r2SCAN gives antimony in place of an titanium atom in amorphous TiSi (avg. over sites) (remark: not checked against measurements; a learned potential made the glass; only 2 sites gave a value; sites were chosen for an easy hop of the host's atom) a vacancy-mediated migration barrier into an adjacent Ti vacancy of 0.57 eV.

PBEsol on r2SCAN geometries predicts that Pd on Ti's site in amorphous Ti42Si8N50 (mean over sites) (remark: not checked against measurements; a learned potential made the glass; sites were chosen for an easy hop of the host's atom) has a vacancy-mediated migration barrier into an adjacent Ti vacancy of 0.43 eV.